Computed values

PET-MAD (a learned potential) predicts that a Σ11(332) grain boundary in Ir with substitutional S at the loose site and substitutional Cl at the tight site has a segregation energy per point defect of -1.71 eV and an excess volume per unit area of 1.19 Å.

PET-MAD (a learned potential) gives a Σ13(510) grain boundary in Cu with its tight atom taken out a segregation energy per point defect of -0.955 eV, an interfacial energy of the grain boundary of 1.04 J m⁻² and an excess volume per unit area of 0.303 Å.

r²SCAN (VASP, on a learned potential's structure, coarse mesh) gives a (10-11) grain boundary in Ru with C in hole 1, in a 2-fold cell a segregation energy per point defect of -0.56 eV and an interfacial energy of the grain boundary of 0.247 J m⁻².

PET-MAD (a learned potential, grain ang: 18, relaxed ang: 13) predicts that a Σ5(310) grain boundary in copper with carbon atoms occupying interstices 1 and 3 has a segregation energy per point defect of -0.283 eV, an interfacial energy of the grain boundary of 0.498 J m⁻² and an excess volume per unit area of 0.694 Å.

r²SCAN (VASP, on a learned potential's structure, coarse mesh) predicts that the Rh Σ11(113) grain boundary with Si at interstitial site 1 has a segregation energy per point defect of -0.337 eV.

PET-MAD (a learned potential) gives the O-decorated (20-23) grain boundary of Ru (interstitial site no. 3) a segregation energy per point defect of -0.653 eV, an interfacial energy of the grain boundary of 1.18 J m⁻² and an excess volume per unit area of 0.490 Å.

PET-MAD (a learned potential) predicts that a Σ11(113) grain boundary in Mo, second form, with S in hole 1 has a segregation energy per point defect of -2.53 eV, an interfacial energy of the grain boundary of 1.33 J m⁻² and an excess volume per unit area of 0.346 Å.

PET-MAD (a learned potential) gives the P-doped Rh Σ11(113) grain boundary (loose and tight sites both substituted) a segregation energy per point defect of -1.09 eV, an interfacial energy of the grain boundary of -2.49 J m⁻² and an excess volume per unit area of 2.41 Å.

PET-MAD (a learned potential) predicts that a Σ19(331) grain boundary in Cu with P for its roomy atom, in a 2-fold cell has a segregation energy per point defect of -0.421 eV, an interfacial energy of the grain boundary of 0.67 J m⁻² and an excess volume per unit area of 0.725 Å.

PET-MAD (a learned potential) predicts that a Σ13(320) grain boundary in Cu with S in hole 1 and O for its roomy atom, in a 2-fold cell has a segregation energy per point defect of -0.5 eV and an excess volume per unit area of 0.883 Å.

PET-MAD (a learned potential) gives a Σ13(320) grain boundary in Mo with O in hole 1 and its roomy atom taken out and S for its tight atom a segregation energy per point defect of -2.33 eV, an interfacial energy of the grain boundary of -0.249 J m⁻² and an excess volume per unit area of 0.854 Å.

PET-OMATPES (a learned potential, grain ang: 16, relaxed ang: 12) gives a Σ = 9 (114) CSL boundary in cobalt (second configuration) doped interstitially with F at both site 1 and site 3 a segregation energy per point defect of -2.12 eV, an interfacial energy of the grain boundary of -1.41 J m⁻² and an excess volume per unit area of 0.911 Å.